Calculations on the metal atom (of those within 4 Å) whose 1s level changes most at an O vacancy (charge +2) in amorphous multicomponent oxide with In, Ga and Zn cations in a mole ratio of 3:1:2 with r2SCAN ΔSCF (remark: not checked against measurements; a learned potential made the glass; some sites include a lasting rearrangement of the glass) yield a Zn 2p binding energy shift scatter (1σ, 12 sites where the selected atom is Zn) of 0.28 eV.
With r2SCAN ΔSCF, we obtain for the nearest metal to an H on metal at an O vacancy holding one H (charge +1) in In-Zn-O in the amorphous phase (In:Zn at. ratio 1:5) (remark: not checked against measurements; a learned potential made the glass; some sites include a lasting rearrangement of the glass) a Zn 2p binding energy shift scatter (1σ, 18 sites where the selected atom is Zn) of 0.18 eV.
With r2SCAN ΔSCF, we obtain for a metal with a share of the trapped electrons at interstitial H (charge -1; with two electrons trapped on metals) in amorphous multicomponent oxide with In, Ga and Zn cations in a mole ratio of 1:1:4 (remark: not checked against measurements; a learned potential made the glass; most sites may ionize in a larger cell; most sites include a lasting rearrangement of the glass; most sites are probably less stable than at charge +1) a Zn 2p binding energy shift scatter (1σ, 15 sites where the selected atom is Zn) of 0.24 eV.